{"compound": "the reaction MoH2Cp2* → MoHCp2* + H* on Mo(321) precovered with 10.8 H per nm²", "system": "1.67 nm² cell", "method": "r²SCAN+rVV10//rev-vdW-DF2", "remark": "the same calculation in rev-vdW-DF2 missed its lab check on clean surfaces' barriers; an adsorbate's ring lies on the surface, and has nearly left its metal", "intrinsic activation energy of the surface step, from the adsorbed reactant [eV]": 0.05}